Crystal & Symmetry & System & Theory & Remark & Change in relaxed ideal work of fracture per Al atom (energy at the new surface minus that in the bulk, negative if embrittling) [eV] & Relaxed (W_sep − W_sep,pure)/W_sep,pure [%] & Ideal work of separation to form two relaxed surfaces [J m⁻²] \\
\hline
CoSi2 & Fm-3m, No. 225 & (111) cleavage through a layer of substitutional Al on Si sites, fluorite-type structure, 2.05 Al per nm² or 1 per 4 primitive cells of the plane, neutral cell, cut between atomic planes 1.53 Å apart, with Si outermost on both sides & r2SCAN meta-GGA & not checked against measurements & 0.13 & 1.3 & 3.40 \\